DFT results

## amorphous InGaZnO4, O atom (bonded to 2 In and 1 Ga; 2.85 Å from the defect) at an O vacancy holding two H (charge +2; as one H on metal and a hydroxyl; the missing O was bonded to 1 In, 1 Ga and 1 Zn; nearest metals Ga at 1.8 Å, In at 2.4 Å, Zn at 2.5 Å, Zn at 3.0 Å and Ga at 3.6 Å)
HSE06 on r2SCAN geometries results
remark: such values missed their lab check; a learned potential made the glass
¹⁷O quadrupolar coupling constant C_Q: 4.72 MHz